First-principles data

[r²SCAN] a-Zr₁₆.₃Si₁₀.₁Y₈.₃O₆₅.₃ (remark: a learned potential made the glass): total dielectric constant (electronic + ionic) = 14.9
[r²SCAN] a-In₁₉.₆Sn₁₀.₅W₄.₉O₆₅ (remark: a learned potential made the glass): total dielectric constant (electronic + ionic) = 14.5